Crystal, Space group, Method, B0 [GPa], expt.
rock-salt HfN, -, r²SCAN, 292, bulk modulus 260 GPa
Co4Mo4SiGe3, P-43m, PET-OMat-S (machine-learned potential), 174, -
TiHfS2Se2, P2/m, rev-vdW-DF2, 37, -
BaCaHf2O6, Pmm2, SevenNet-l3i5 (machine-learned potential), 145, -
Ni2Au2Co, I4mm, PET-OMat-S (machine-learned potential), 165, -
Hf5Au, C2/m, PET-MAD-S 1.6 (machine-learned potential), 101, -
MgV3Fe8, R3m, MACE-MPA-0 (machine-learned potential), 150, -
CoRu5W2, Amm2, HSE06, 345, -
HgSrBaGe, F-43m, PET-OMAD-S (machine-learned potential), 33, -
Al3Cu3Ru, R3m, PET-MAD-S 1.6 (machine-learned potential), 123, -
Al4Pt2Ir, C2/m, PET-OMAD-S (machine-learned potential), 136, -
GaYB2O6, R-3, r²SCAN, 178, -